Q: What does r²SCAN+rVV10 give for a surface Ge atom (bonded to 3 Ge, and to O of the adsorbate; 0.6 Å below the adsorbate-free surface's top heavy atom) beside intact adsorbed HCOOH on bare Ge(100), with buckled dimers (p(2×2)) (coverage 0.78 per nm²)?
A: The shortest Ge–Ge bond length is 2.47 Å, the longest Ge–Ge bond length is 2.57 Å and the Ge(surface)-O(adsorbate) bond distance is 2.09 Å.